DFT results

When outward diffusion of H at the Si-terminated ZrSi2(021) surface (axes c < a < b, the most weakly bound atom of an adsorbed layer of 9.8 H atoms/nm² (6 per cell), with the others left on the surface, from its most stable site 2.58 to 5.16 Å deep to that up to 2.58 Å deep) is calculated with RPBE on rescaled rev-vdW-DF2 geometries (remark: not checked against measurements), the overall activation barrier Ea (not ZPE-corrected) is 0.25 eV.

We ran r²SCAN+rVV10 on (0001)-oriented wurtzite AlN between shorted (110)-oriented molybdenum electrodes (8 cation planes thick, bcc Mo strained to fit the film, abrupt single-domain model, polarized from bottom to top, with one N moved from the film's outermost layer into the electrode at the top interface, one per 42 Å², neutral cell) (remark: not checked against measurements; includes a slide or shear of the stack) and found that its reaction energy for nitrogen transfer from the film into the electrode is 2.96 eV.

When the band of the Mo-O stretch of O bonded to Mo and Zr (the higher in wavenumber of 2 such; one mode per cell) at the reacting site after the step MoO2Cl2 → MoO2Cl* + Cl* on bare monoclinic ZrO2(-111) (1.3 nm² cell) is calculated with DFT-PBEsol (remark: such values missed their lab check in r2SCAN+rVV10; the product may have lower forms), the ν̃_harm is 910 cm^-1.

When antipolar o-Hf0.5Zr0.5O2 (Pbca) with 6.25% Li cation substitution compensated by 4.69% vacancies on the O sublattice (zero stress, one Hf15Zr15Li2O61 special quasirandom structure (SQS)) is calculated with DFT-PBEsol (remark: not checked against measurements), the shortest cell edge in the pseudocubic setting is 4.993 Å, the intermediate pseudo-cubic cell parameter is 5.097 Å and the longest pseudocubic lattice parameter is 5.216 Å.